First-principles data

compound; symmetry; system; theory; d(In–As) of the most stretched bond at compressive strain ε_c = 10% [Å]; d(In–As) of the most stretched bond at compressive strain ε_c = 12% [Å]; d(In–As) of the most stretched bond at compressive strain ε_c = 14% [Å]; d(In–As) of the most stretched bond at compressive strain ε_c = 16% [Å]; d(In–As) of the most stretched bond at compressive strain ε_c = 18% [Å]
indium arsenide; F-43m; in compression along [111], other stresses relaxed; r2SCAN; 2.634; 2.636; 2.639; 2.645; 2.650